- Pd<sub>2</sub>La<sub>2</sub>O<sub>5</sub> (space group P4<sub>2</sub>/m, tetragonal), V<sub>O</sub>, reduced coordinates (0, 0, 0.25), position 2e: HSE06 (remark: further charges may be stable) transition level above valence band (+2/+1) 2.12 eV, transition level below conduction band (+2/+1) 0.75 eV
- ZrHf<sub>3</sub>O<sub>8</sub> (space group P1, triclinic), Nd<sub>Zr</sub>: r²SCAN with HSE06 band edges (remark: 4f levels left out) transition level above valence band (0/-1) 0.86 eV, transition level below conduction band (0/-1) 4.92 eV
- Ba2GeP2 (space group P21/c), Ge vacancy: r²SCAN+rVV10 with HSE06 band edges transition level above valence band (+2/+1) 0.47 eV, transition level below conduction band (+2/+1) 0.47 eV, transition level above valence band (+1/0) 0.53 eV, transition level below conduction band (+1/0) 0.41 eV, transition level above valence band (0/-1) 0.79 eV, transition level below conduction band (0/-1) 0.15 eV
- Bi<sub>3</sub>O<sub>2</sub>S<sub>3</sub> (space group I4/mmm, tetragonal), H<sub>i</sub>: r²SCAN+rVV10 with HSE06 band edges transition level above valence band (+1/0) 0.84 eV, transition level below conduction band (+1/0) 0.00 eV